Q: What does Boltzmann equation in the hybrid HSE06 give for calcite-type GaBO3?
A: The wave-like tunneling fraction of κL at room temperature from the Boltzmann transport equation with HSE06 is 2.57 %, the anisotropy factor κ_lat(max)/κ_lat(min) at room temperature from the BTE with the HSE06 hybrid functional is 1.02, the HSE06 Boltzmann-transport lattice thermal conductivity κl along the poorest-conducting direction at room temperature is 15.54 W m-1 K-1, the HSE06-BTE average phonon linewidth normalized by frequency at room temperature is 1.16 % and the directionally averaged HSE06 κL at room temperature is 15.6 W m-1 K-1.

Q: What does Boltzmann equation in the hybrid HSE06 give for fergusonite LuNbO4 [C2/c]?
A: The wave-like tunneling fraction of κL at room temperature from the Boltzmann transport equation with HSE06 is 9.28 %, the anisotropy factor κ_lat(max)/κ_lat(min) at room temperature from the BTE with the HSE06 hybrid functional is 1.37, the HSE06 Boltzmann-transport lattice thermal conductivity κl along the poorest-conducting direction at room temperature is 3.65 W m-1 K-1, the HSE06 average phonon linewidth-to-frequency ratio at room temperature is 2.6 % and the directionally averaged HSE06 κL at room temperature is 4.53 W m-1 K-1.

Task: estimate the Boltzmann equation in the hybrid HSE06 result for Ba2Cu3O5 [Cmmm].
Answer: wave-like tunneling fraction of κL at room temperature from the Boltzmann transport equation with HSE06 8.41 % and HSE06-BTE average phonon linewidth normalized by frequency at room temperature 2.75 %

Q: What does Boltzmann equation in the hybrid HSE06 give for Ag2MgGeO4 [I-4]?
A: The wave-like tunneling fraction of κL at room temperature from the Boltzmann transport equation with HSE06 is 30.00 %, the anisotropy factor κ_lat(max)/κ_lat(min) at room temperature from the BTE with the HSE06 hybrid functional is 1.19, the HSE06 Boltzmann-transport lattice thermal conductivity κl along the poorest-conducting direction at room temperature is 0.90 W m-1 K-1, the HSE06-BTE average phonon linewidth normalized by frequency at room temperature is 6.80 % and the directionally averaged HSE06 κL at room temperature is 1 W m-1 K-1.

Task: estimate the Boltzmann equation in the hybrid HSE06 result for β-NaAlO2.
Answer: wave-like tunneling fraction of κL at room temperature from the Boltzmann transport equation with HSE06 6.03 %, anisotropy factor κ_lat(max)/κ_lat(min) at room temperature from the BTE with the HSE06 hybrid functional 1.35, HSE06 Boltzmann-transport lattice thermal conductivity κl along the poorest-conducting direction at room temperature 7.51 W m-1 K-1, HSE06-BTE average phonon linewidth normalized by frequency at room temperature 1.81 %, direction-averaged lattice thermal conductivity κ_lat at room temperature from the HSE06 phonon BTE 8.73 W m-1 K-1 and κl,avg (HSE06, T = 300 K, grain size 20 nm) 3.52 W m-1 K-1

Q: What does Boltzmann equation in the hybrid HSE06 give for rhombohedral CuFeO2?
A: The wave-like tunneling fraction of κL at room temperature from the Boltzmann transport equation with HSE06 is 0.74 % and the HSE06 average phonon linewidth-to-frequency ratio at room temperature is 1.9 %.

Task: estimate the Boltzmann equation in the hybrid HSE06 result for gittinsite (CaZrSi2O7).
Answer: wave-like tunneling fraction of κL at room temperature from the Boltzmann transport equation with HSE06 13.25 %, anisotropy factor κ_lat(max)/κ_lat(min) at room temperature from the BTE with the HSE06 hybrid functional 1.57, HSE06 Boltzmann-transport lattice thermal conductivity κl along the poorest-conducting direction at room temperature 2.65 W m-1 K-1, HSE06 average phonon linewidth-to-frequency ratio at room temperature 3.6 % and direction-averaged lattice thermal conductivity κ_lat at room temperature from the HSE06 phonon BTE 3.35 W m-1 K-1

Task: estimate the Boltzmann equation in the hybrid HSE06 result for Sr2GaTaO6 [I4/m].
Answer: wave-like tunneling fraction of κL at room temperature from the Boltzmann transport equation with HSE06 13.94 %, anisotropy factor κ_lat(max)/κ_lat(min) at room temperature from the BTE with the HSE06 hybrid functional 1.24, HSE06 Boltzmann-transport lattice thermal conductivity κl along the poorest-conducting direction at room temperature 3.75 W m-1 K-1, HSE06-BTE average phonon linewidth normalized by frequency at room temperature 3.36 % and directionally averaged HSE06 κL at room temperature 4.05 W m-1 K-1

Q: What does Boltzmann equation in the hybrid HSE06 give for wurtzite LaN [P63mc]?
A: The wave-like tunneling fraction of κL at room temperature from the Boltzmann transport equation with HSE06 is 0.23 %, the anisotropy factor κ_lat(max)/κ_lat(min) at room temperature from the BTE with the HSE06 hybrid functional is 1.36, the lowest principal lattice thermal conductivity κ_lat at room temperature with the HSE06 hybrid functional is 33.9 W m-1 K-1, the HSE06-BTE average phonon linewidth normalized by frequency at room temperature is 1.40 % and the direction-averaged lattice thermal conductivity κ_lat at room temperature from the HSE06 phonon BTE is 37.95 W m-1 K-1.

Q: What does Boltzmann equation in the hybrid HSE06 give for SrZn2O3 [Immm]?
A: The wave-like tunneling fraction of κL at room temperature from the Boltzmann transport equation with HSE06 is 11.81 %, the κL,max/κL,min (HSE06, 300 K) is 1.18, the lowest principal lattice thermal conductivity κ_lat at room temperature with the HSE06 hybrid functional is 3.64 W m-1 K-1, the HSE06 average phonon linewidth-to-frequency ratio at room temperature is 5.6 % and the direction-averaged lattice thermal conductivity κ_lat at room temperature from the HSE06 phonon BTE is 4.00 W m-1 K-1.

Q: What does Boltzmann equation in the hybrid HSE06 give for HfGeO4 [I41/a]?
A: The wave-like tunneling fraction of κL at room temperature from the Boltzmann transport equation with HSE06 is 3.01 %, the anisotropy factor κ_lat(max)/κ_lat(min) at room temperature from the BTE with the HSE06 hybrid functional is 1.43, the HSE06 Boltzmann-transport lattice thermal conductivity κl along the poorest-conducting direction at room temperature is 9.59 W m-1 K-1, the HSE06-BTE average phonon linewidth normalized by frequency at room temperature is 1.09 % and the directionally averaged HSE06 κL at room temperature is 12.36 W m-1 K-1.

Q: What does Boltzmann equation in the hybrid HSE06 give for Sc2CuSe [Cmcm]?
A: The wave-like tunneling fraction of κL at room temperature from the Boltzmann transport equation with HSE06 is 4.64 % and the HSE06 average phonon linewidth-to-frequency ratio at room temperature is 1.3 %.